compound & space group & system & functional & strain energy [meV/atom] & uniaxial stress (tension positive) [GPa] \\
\hline
Cd2SiS4 & I-42m & +2% uniaxial strain along [100] & PBEsol & 0.883 & 0.602 \\